Simulation summary

With DFT-r2SCAN, we obtain for Heusler HfPd2Sn(110) (11.5 Å film) a mean nearest-neighbor separation of 2.787 angstrom, a film thickness measured between the outermost atomic centers of 9.488 angstrom and a minimum nearest-neighbour distance of 2.746 angstrom. Calculations on the (0001) surface of trigonal Te [P3121] (7.9 Å film) with DFT-PBEsol yield a mean nearest-neighbor separation of 2.945 angstrom, a film thickness measured between the outermost atomic centers of 5.565 angstrom and a minimum nearest-neighbour distance of 2.945 angstrom. With DFT-r2SCAN, we obtain for In4GaAs4Sb(100) [No. 119] (6.5 Å film) a mean nearest-neighbor separation of 2.611 angstrom, a film thickness measured between the outermost atomic centers of 5.187 angstrom and a minimum nearest-neighbour distance of 2.457 angstrom. With DFT-r2SCAN, we obtain for the (100) surface of Mo2CoNi [I4/mmm] (3.7 Å film) a mean nearest-neighbor separation of 2.393 angstrom, a film thickness measured between the outermost atomic centers of 1.925 angstrom and a minimum nearest-neighbour distance of 2.380 angstrom. Calculations on the (10-10) surface of ZrAu2Al [P63/mmc] (7.6 Å film) with DFT-r2SCAN yield a mean nearest-neighbor separation of 2.679 angstrom, a film thickness measured between the outermost atomic centers of 6.198 angstrom and a minimum nearest-neighbour distance of 2.598 angstrom. Calculations on AlNbC2(11-20) [No. 166] (7.8 Å film) with DFT-r2SCAN yield a mean nearest-neighbor separation of 2.116 angstrom, a film thickness measured between the outermost atomic centers of 6.294 angstrom and a minimum nearest-neighbour distance of 2.041 angstrom. Calculations on Cd2SeTe(100) [No. 31] (6.7 Å film) with DFT-r2SCAN yield a mean nearest-neighbor separation of 2.660 angstrom, a film thickness measured between the outermost atomic centers of 5.040 angstrom and a minimum nearest-neighbour distance of 2.595 angstrom. With DFT-HSE06, we obtain for RbZnP(11-20) [No. 187] (8.1 Å film) a mean nearest-neighbor separation of 2.598 angstrom, a film thickness measured between the outermost atomic centers of 7.412 angstrom and a minimum nearest-neighbour distance of 2.201 angstrom.